According to SevenNet-0 (machine-learned potential), H4Pb2CuO4BrCl [P4mm] has an elastic constant C44 of 2.77 GPa, a largest normal-mode wavenumber at the simulation cell's Brillouin-zone center of 3415 cm^-1, a ΔE_mix vs. P4mm H4Pb2CuO4Cl2 and P4mm H4Pb2CuO4Br2 of 5.067 meV atom⁻¹ and a Voigt-Reuss-Hill Poisson ratio ν_VRH of 0.360.